Computed values

According to r2SCAN with HSE06 band edges, Be vacancy in BeS [R3m] (site 3a at 0 0 0.68, in the growth that favours it most) (remark: further charges may be stable) has a formation energy (charge -1, Fermi level at VBM) of 3.60 eV and a formation energy (charge -2, Fermi level at VBM) of 5.45 eV.
According to r2SCAN with HSE06 band edges, a Zn interstitial in ordered Cd₀.₂₅Zn₀.₇₅Se [P4̄3m, #215] (remark: further charges may be stable) has a charge-state transition level (+1/+2) referenced to the VBM of 2.02 eV, a charge-state transition level (+1/+2) under the CBM of 0.08 eV, a charge-state transition level (0/+1) referenced to the VBM of 2.08 eV and a donor ionization energy (0/+1) of 0.02 eV.